[r2SCAN] LiCaHg in Cmcm: maximum ρλ over the transport axes = 29.2 ×10⁻¹⁶ Ω m²
[r2SCAN] Ta5Si3B in P63/mcm: maximum ρλ over the transport axes = 18.7 ×10⁻¹⁶ Ω m²
[r²SCAN+rVV10] Sr6IrAu in C2/m: maximum ρλ over the transport axes = 37.6 ×10⁻¹⁶ Ω m²
[r2SCAN] ScRhPtIn in I-4m2: maximum ρλ over the transport axes = 49.5 ×10⁻¹⁶ Ω m²
[r2SCAN] ReTc in P-6m2: maximum ρλ over the transport axes = 6.13 ×10⁻¹⁶ Ω m²
[r2SCAN] Ca3Mg4Sn4 in Immm: maximum ρλ over the transport axes = 240 ×10⁻¹⁶ Ω m²
[r2SCAN] Ca2ScPt7As3 in I-4m2: maximum ρλ over the transport axes = 59.5 ×10⁻¹⁶ Ω m²
[r²SCAN+rVV10] Ba3SnN in P63/mmc: maximum ρλ over the transport axes = 48.9 ×10⁻¹⁶ Ω m², degree of spin polarization of the current = -53 %
[r2SCAN] Y2CoSe in Cmcm: maximum ρλ over the transport axes = 122 ×10⁻¹⁶ Ω m²
[r2SCAN] Pd4AuS in C2/c: maximum ρλ over the transport axes = 16.7 ×10⁻¹⁶ Ω m²
[r2SCAN] Ti2WIn in P4/mmm: maximum ρλ over the transport axes = 15.1 ×10⁻¹⁶ Ω m²
[r2SCAN] Mg2MnNi3 in P63/mmc: maximum ρλ over the transport axes = 15.3 ×10⁻¹⁶ Ω m², degree of spin polarization of the current = 12 %